At the PBEsol+DMFT level, ZrV2N (P4/nmm) shows a calculated band gap of 0.00 eV.